Simulation summary

Calculations on orthorhombic strontium yttrium selenide (SrY₂Se₄) (Pnma) with HSE06 hybrid DFT yield a computed Eg (direct) of 2.21 eV and a computed SOC-corrected band gap of 2.13 eV. With HSE06 hybrid DFT, we obtain for tetragonal Cd1 O4 Sb2 (P4₂/mbc) a computed Eg (direct) of 3.73 eV, a computed SOC-corrected band gap of 3.70 eV, a mass per unit volume of 5.48 g/cm^3 and an energy relative to competing phases of 9 meV per atom.